Compound & Symmetry & Functional & DOS near E$_F$ (about ±0.4 eV) [states/eV per atom] \\
\hline
Pd$_{12}$Ag$_3$Sn & P4/mmm, No. 123 & TM & 0.893 \\
Ga$_2$AlNAs$_2$ & P3m1, No. 156 & r2SCAN meta-GGA & 0.079 \\